DFT results

With HISS, we obtain for amorphous indium tin zinc oxide (In:Sn:Zn = 1:1:1 in atomic ratio) with interstitial hydrogen (150-atom supercell, sample 4) (remark: a learned potential made the glass; not checked against measurements) a level depth EC − ε(+1/-1) with each charge at its own most stable site (charge -1 limited to the hydride form) of -0.94 eV and a depth of the thermodynamic transition level ε(+1/-1) below the CBM, using the most stable site for each charge of -0.43 eV. Calculations on a Ga atom (bonded to 4 O; 2.97 Å from the defect) at interstitial H (charge -1; as H on metal; nearest metals Ga at 1.5 Å, Ga at 2.5 Å, Ga at 2.8 Å, Ga at 3.0 Å and Ga at 3.1 Å) in a-GaZnO (Ga:Zn = 2:1) with LAK on r2SCAN geometries (remark: such values missed their lab check; a learned potential made the glass; usually not the lowest form at this charge) yield a quadrupole interaction constant C_Q of the ⁷¹Ga nucleus of -20.0 MHz. With RPBE on r2SCAN geometries, we obtain for Cd migration by the vacancy mechanism in TiAl3 (I4/mmm) (on Al's site, paired with a vacancy of Al, rich limits set by the pure elements or spontaneous vacancies, ignoring other compounds) (remark: the same calculation in r2SCAN missed its lab check; an upper bound; diffusion in real samples may be far faster) a Ti-rich activation energy for diffusion via equilibrium vacancies of 2.45 eV and an Al-rich activation energy for diffusion via equilibrium vacancies of 2.97 eV. Calculations on O on N's site with added H near the interface of pseudomorphic Al0.25Ga0.75N on GaN(0001) (4.2 Å deep in GaN, interface 1, Ga-face (0001) GaN/Al0.25Ga0.75N) with HSE06 (remark: one site in one model; the passivant doesn't stay bonded at the defect) yield a total spin moment in charge state +2 of 0.00 μB. Calculations on Co_Hf in baddeleyite-type HfO2 (charge state -2, 3 unpaired electrons) with r2SCAN yield a minimum principal value of the onsite force-constant tensor Φii of the cobalt atom of 6.8 eV/Å², an intermediate principal value of the onsite force-constant tensor Φii of the cobalt atom of 8.4 eV/Å² and a largest eigenvalue of the on-site force-constant matrix of Co of 9.9 eV/Å². Calculations on a Ga atom (bonded to 4 O; 2.84 Å from the defect) at interstitial H (charge -1; as H on metal; nearest metals Ga at 1.5 Å, Ga at 2.5 Å, Ga at 2.8 Å, Ga at 3.0 Å and Ga at 3.2 Å) in amorphous-phase Ga2O3 with r2SCAN (remark: not checked against measurements; a learned potential made the glass; usually not the lowest form at this charge; includes a lasting rearrangement of the glass; without the cell's charged background, about 0.2 eV higher per unit of positive charge; with the core hole its sign may differ) yield an initial-state Ga 1s core-level binding energy shift relative to the Ga average in the defect-free film of 0.23 eV and an initial-state Ga 1s core-level shift (CLS) from the same atom's binding energy in the pristine structure of -0.13 eV. With rev-vdW-DF2, we obtain for the reaction Cu(hfac)2* → Cu(hfac)* + hfac* on Al-terminated θ-CuAl2(001) precovered with 1.6 CH3CH(CH2)CH3 per nm² (1.83 nm² cell, hfac: hexafluoroacetylacetonate) (remark: this method missed its lab check on clean surfaces' barriers; the surface itself rearranges; an adsorbed state may be short-lived; it may split as it lands; the layer has a lower arrangement that the search missed; the saddle has no imaginary mode on a rigid slab) an energy barrier for the surface reaction from the adsorbed initial state of 0.00 eV. Calculations on gaseous CF2C(OH)CHC(CF3)OH (at 10 Pa with 100 Pa N2 as the bath gas) with unimolecular rate theory on r2SCAN-D4//PBE0-D3(BJ) (remark: the same calculation in ωB97M-V missed its lab check on main-group rates; faster routes may be missing) yield a common logarithm of the total one-step unimolecular decomposition rate constant, in s⁻¹, at 100 °C of -10.0, a common logarithm of the total one-step unimolecular decomposition rate constant, in s⁻¹, at 200 °C of -5.0, a common logarithm of the total one-step unimolecular decomposition rate constant, in s⁻¹, at 300 °C of -1.7, a common logarithm of the total one-step unimolecular decomposition rate constant, in s⁻¹, at 400 °C of 0.5 and a T at which k_uni,tot = 0.01 s⁻¹ (one-step decomposition) of 290 °C. Calculations on the reaction Si-O + H2 → Si-H + H-O of one molecule with one Si-O bond in vitreous ZrSiO4 (at a 1.67 Å scissile bond chosen as representative, where the attacked silicon has 4 O ligands and the leaving oxygen binds 1 Si and 2 Zr at 126° and 129° to the bond) with r2SCAN on r2SCAN+rVV10 geometries (remark: barely checked against measurements; a learned potential made the glass; probably about 0.2 eV too low, to judge by coupled cluster on molecules; the search is unsure in glasses with a metal; includes the molecule's move from another atom, where it may react more easily) yield a reaction barrier measured from the molecule's most stable state beside the bond of 2.33 eV. With optB88-vdW//rev-vdW-DF2, we obtain for Ir(CH2CHCHCH2)Cp adsorbed on Ir(111) precovered with 5.6 NH per nm² (1.61 nm² cell) (remark: the same calculation in rev-vdW-DF2 missed its lab check on clean surfaces; the layer has a lower arrangement that the search missed; the search may have missed a lower arrangement of the layer; it binds differently on the clean surface) an adsorption energy difference from the bare surface (positive if weaker) of 0.01 eV. With DD-PBE0 on HSE06 geometries, we obtain for N_O–Mg_Al in theta-Al2O3 (charge +1, spin 1/2, on the O site with 3 Al at a mean 1.83 Å and the Al site with 6 O at a mean 1.93 Å, about C1 symmetry, nucleus: N with 1 O at 1.38 Å and 2 Al at 1.91 to 2.10 Å, part of the defect and with the most spin) an isotropic hyperfine parameter A_iso of ¹⁴N of 34.1 MHz, a dipolar hyperfine coupling T of ¹⁴N (A∥ = A_iso + 2T) of 38.6 MHz, an e²Qq/h (¹⁴N) of -6.96 MHz and a Voronoi spin population of the atom of 0.734 electrons. With HSE06 on r2SCAN+rVV10 geometries, we obtain for charge-compensated Mg-doped tetragonal Hf0.75Zr0.25O2 (P42/nmc) with Mg on 6.25% of cation sites and vacancies on 3.12% of O sites (no applied stress, one SQS realization with cell contents Hf23Zr7Mg2O62) (remark: the same calculation in r2SCAN+rVV10 missed its lab check; the tetragonal cell is distorted, and is tetragonal only on average) a total energy relative to the ferroelectric orthorhombic phase (Pca21) of 7.1 meV per formula unit.